* amorphous InGaZnO4 bearing OH, in a rearranged configuration, recoil ejection of Ga from the surface, 16.41 eV primary knock-on atom Ga, 1.74 Å deeper than the outermost atom, 4 Ga–O bonds to the slab, directed along the normal toward vacuum, 1.16 nm² cell, 0 K, one simulation: r2SCAN molecular dynamics (remark: a learned potential made the glass) Ga rise (t = 70.52 fs) 3.51 Å, Ga rise (t = 87.02 fs) 4.04 Å, Ga rise (t = 105.02 fs) 4.54 Å, Ga rise (t = 124.52 fs) 5.00 Å, Ga rise (t = 148.52 fs) 5.51 Å